We ran scalar-relativistic CCSD(T) on an isolated pair of neutral Cr and In atoms (lowest electronic state found, relative to the separate atoms) (remark: not checked against measurements; less sure, as one determinant describes the pair poorly) and found that its potential energy of interaction with the atoms 1.2 Å apart is 68.80 eV and its potential energy of interaction with the atoms 1.3 Å apart is 46.09 eV.
When an ordered monolayer of the phosphonic acid C2H7O3P (R-PO(OH)2 → RPO3H* + H*, R = ethyl, H* on a surface anion) on bare anatase TiO2(101) (5.17 molecules per nm², 2 per cell) is calculated with BEEF-vdW on rev-vdW-DF2 geometries (remark: not checked against measurements; protons moved, so the layer isn't quite the equation's product), the grafting energy per molecule from the vapour onto the ungrafted surface (favourable when negative) is -1.34 eV.